Computed values

| compound | space group | method | volumetric mass density [g/cm^3] | mean nearest-neighbour distance [Å] |
|---|---|---|---|---|
| GaInAg2Te4 | Fmm2 | DFT (LDA) | 6.199 | 2.669 |